{"compound": "dimerized Si(100) (2×1) with a single F chemisorbed on every dimer atom", "system": "one impact of a neutral 50 eV Ar atom, incident at 55° from the normal, on a line that passes 1.84 Å from F 1.5 Å above the top and 1.23 Å from F 1.5 Å above the top, slab at 0 K", "method": "RPBE on r2SCAN geometries", "remark": "not checked against measurements; one trajectory, not a mean", "energy of the relaxed post-impact slab and all outgoing species at rest, relative to the initial slab plus the isolated projectile [eV]": 8.87}